Calculated properties

Formula & Space group & Case & Functional & Result \\
\hline
Ir3Fe4 & I4/mmm & - & PET-OMat-S (machine-learned potential) & cell volume per atom 13 A^3/atom \\
InPO4 (indium phosphate) & I-4, #82 & V_P^× center, 30 atoms/cell & HSE06 & calculated ε(lowest unoccupied) − ε(highest occupied) 2.165 eV; net spin magnetisation per cell 1 μ_B; highest spin moment of any atom 0.423 μ_B \\